First-principles data

compound; symmetry; system; theory; remark; calculated band gap [eV]; experiment
monoclinic Ti6CN5; C2/m; +2.25% equibiaxial strain in (100); PBEsol; -; 0.00; -
triclinic Ge2HfSiN4O2; P1; uniaxial strain ∥ [010]: +2%; PBEsol; -; 2.62; -
η-AuSn4; Ccce; -; WC; -; 0.00; -
tetragonal KCuCl2; P4/mmm; same cell size and shape as AgCuCl2; B3LYP; -; 2.54; -
cubic ordered Sn0.5Ge0.5; F-43m; -0.5% equibiaxial strain in (110); LAK; -; 0.00; -
rhombohedral Al3B2As5; R3m; -; revTPSS; -; 0.52; -
zinc-blende BeSe; -; -; HSE06; -; 3.48; band gap = 4.2 eV
tetragonal Fe3Pd2; P4/mmm; same cell size and shape as Fe3Ni2; PBE; -; 0.00; -
monoclinic NbTi3O8; C2/m; under biaxial strain of -3% in the (001) plane, other dimensions fixed; GFN1-xTB (tight binding); -; 0.00; -
orthorhombic ordered CsCuBr1.5Cl1.5; Fmm2; -; r²SCAN+D3(BJ); doubtful: the gap is so narrow that the bands may be crossed or inverted; 0.09; -
rhombohedral ordered ZrCoP0.5Sb0.5; R3m; -; GW (G0W0 from PBE); -; 1.33; -
hexagonal CrN; P-6m2; under biaxial strain of +2.4% in the (11-20) plane, other dimensions fixed; PBE; -; 0.00; -
trigonal ordered Cd0.75Hg0.25S0.5Se0.5; P3m1; -; PBE; doubtful: the gap is so narrow that the bands may be crossed or inverted; 0.11; -
tetragonal Li2FeCoP2; P-4m2; under biaxial strain of +1% in the (001) plane, other dimensions fixed; PBE; -; 0.00; -
Ga2AlP3; I-4m2; +0.75% biaxial strain in the (001) plane; HSE06@PBE; -; 2.18; -
tetragonal HfWO5; I4mm; at a pressure of 9 GPa; HSE06@PBE; -; 3.46; -